[PBEsol] BBa2C3N3 (space group #160): theoretical minimum direct energy gap = 1.44 eV
[r2SCAN] Sr2YbSbO6 (space group P21/c): theoretical minimum direct energy gap = 0.97 eV
[HSE06] GeSiP2 (space group R3m): theoretical minimum direct energy gap = 2.67 eV
[r2SCAN+U] NaFeTcCl6 (space group C2): theoretical minimum direct energy gap = 0.72 eV